At the r2SCAN level, Cu1 Pt4 [I4/m, No. 87] (-1.6% biaxial strain parallel to (001)) shows a lattice constant a of 6.034 Å, a lattice constant c of 3.984 Å, a density of 19.32 g/cm³, a mean distance to the nearest neighbour of 2.663 Å, a shortest distance from Cu to its first shell of neighbours of 2.663 Å and a longest distance from Cu to its first shell of neighbours of 2.766 Å.